WC gives cubic perovskite CaSnO₃ an electron effective mass m* of 0.18 mₑ.

GLLB-SC predicts that PbSnF₂I₂ (space group P4mm, #99) has an electron effective mass m* of 0.42 mₑ.

r2SCAN meta-GGA predicts that ZrTi2S6 (space group P-3m1) has an electron effective mass m* of 0.65 mₑ.

DFT (PBE) predicts that H2CdGeO4 (space group Pm) has an electron effective mass m* of 0.26 mₑ.

DFT (PBE) gives WMoO₆ (space group P2₁, #4) (remark: doubtful) an electron effective mass m* of 0.48 mₑ.

DFT (PBEsol) gives Sr2AlNbO6 (space group P4/mmm) (-1% biaxial strain in the (100) plane) (remark: doubtful) an electron effective mass m* of 0.39 mₑ.

DFT (PBE) predicts that Ta₂O₅ (space group Pmmn, #59) (-0.75% isotropic strain within the (100) plane) has an electron effective mass m* of 0.42 mₑ.

GLLB-SC gives BAs (space group F-43m) (on the lattice of BP) an electron effective mass m* of 0.28 mₑ.

optB86b-vdW predicts that HgZnSiSe₂S₂ (space group P4̄, #81) has an electron effective mass m* of 0.18 mₑ.

revTPSS predicts that Zr3Si3N8 (space group R3) has an electron effective mass m* of 0.97 mₑ.

optB88-vdW predicts that SnHfO₄ (space group I4₁/a, #88) (at the lattice parameters of SnGeO₄) has an electron effective mass m* of 0.44 mₑ.

PBEsol+D3(BJ) gives As₄SSe₃I₄ (space group Pm, #6) an electron effective mass m* of 0.22 mₑ.

DFT (PBEsol) predicts that Cd₂SeSO₆ (space group Pm, #6) has an electron effective mass m* of 0.99 mₑ.

DFT (PBE) gives SnGeSi₂O₈ (space group P3, #143) (biaxially strained by +2.4% in the (0001) plane, cell otherwise fixed) an electron effective mass m* of 0.65 mₑ.

DFT (PBE) predicts that PbGe₃Si₂N₈ (space group Pm, #6) (-3.6% [010] uniaxial strain) has an electron effective mass m* of 0.34 mₑ.

DFT-LDA gives NaIO₂Br₂ (space group Cmcm, #63) (remark: doubtful) an electron effective mass m* of 0.52 mₑ.

PBEsol+U gives CdZnTe2 (space group P-4m2) an electron effective mass m* of 0.08 mₑ.

DFT (PBE) predicts that antifluorite Be₂C has an electron effective mass m* of 0.30 mₑ.

r2SCAN meta-GGA predicts that InGaO3 (space group R-3) (+1.12% shear strain between [1-100] and [11-20]) has an electron effective mass m* of 0.20 mₑ.

r2SCAN+rVV10 predicts that GeSb₂S₄ (space group R3m, #160) (remark: doubtful: the gap is so narrow that the bands may be inverted) has an electron effective mass m* of 0.28 mₑ.

GFN1-xTB (tight binding) predicts that TiO2 (space group Pnma) (remark: doubtful: it relaxed to a cell whose proportions differ from the given one's by over 8%) has an electron effective mass m* of 2.09 mₑ. Measurements on TiO2 (anatase, I41/amd) find an electron mass of 1 m_e (single crystal).

DFT-LDA predicts that MgHfO₃ (space group I4/mcm, #140) has an electron effective mass m* of 0.33 mₑ.

DFT (PBE) gives Au₂ScGaS₄ (space group P3̄m1, #164) an electron effective mass m* of 0.19 mₑ.

PBE+D3(BJ) predicts that MgSnO₂ (space group P4/nmm, #129) (remark: doubtful) has an electron effective mass m* of 0.54 mₑ.

r2SCAN meta-GGA predicts that PbSnS2 (space group R3m) has an electron effective mass m* of 0.40 mₑ.

DFT (PBEsol) predicts that HfSn₃O₈ (space group Pmmm, #47) (external pressure of 1.5 GPa) has an electron effective mass m* of 0.20 mₑ.

DFT (PBE) gives Sr₂MgGe₂O₇ (space group P4̄2₁m, #113) (uniaxial ε_[001] = +1%, ε⊥ = 0) an electron effective mass m* of 0.40 mₑ.

r2SCAN meta-GGA predicts that γ-CuI (space group F4̄3m, #216) has an electron effective mass m* of 0.18 mₑ. In the lab, it shows an electron mass of 0.3 m_e (from emission band temperature shift, exciton-electron collision emission).

DFT (PBEsol) gives Cd4ZnTe5 (space group Cm) an electron effective mass m* of 0.06 mₑ.

MS2 predicts that BaPbSn₂O₆ (space group P4/mmm, #123) (at the lattice parameters of BaPbTi₂O₆) has an electron effective mass m* of 0.31 mₑ.

r2SCAN meta-GGA gives CsCl-type TlI an electron effective mass m* of 0.31 mₑ.

GLLB-SC predicts that a 2D sheet of Hf₃TiSe₈ has an electron effective mass m* of 0.46 mₑ.